Formula  Space group  Functional  Result
hexagonal CrLiKO₄  #173  r2SCAN  enthalpy of formation -2.15 eV/atom
hexagonal Ga₂Sr  #191  r2SCAN  modulus of rigidity 37 GPa; E-modulus 88 GPa
Ag3TaS4  Pmn21  HSE06  calculated min. direct gap 2.63 eV
triclinic Bi₃Na₇O₁₀  #2  r2SCAN  atomic volume 13.2 A^3/atom